First-principles data

Within DFT (PBE), a neutral zinc monovacancy (V(Zn)) in La2NiZnSb4 (lanthanum nickel zinc antimonide) in P-4m2, No. 115 (32-atom cell) is found to have a mean outward shift of the defect site's first shell of neighbours of -0.237 Å and a largest shift of a host atom of 0.282 Å.
Within DFT (PBEsol), a neutral Ge-on-Sn antisite (site 1 of 2) in Sn2GeSi3N8 in Pm (28-atom cell) is found to have a mean outward shift of the defect site's first shell of neighbours of -0.151 Å and a largest shift of a host atom of 0.220 Å.